{"formula": "2×1-reconstructed clean Si(001)", "case": "reaction Ga(CH3)3(g) → Ga(CH3)2* + CH3* (dissociative adsorption; the two halves go to the two atoms of one dimer) at whichever two nearby dimer atoms give the lowest path (bare Si and bare Si), cell cross-section 2.36 nm² parallel to the surface", "xc": "r²SCAN+rVV10", "Ga-Si bond length of the newly formed bond in the product [Å]": 2.41, "C-Si bond length of the newly formed bond in the product [Å]": 1.88}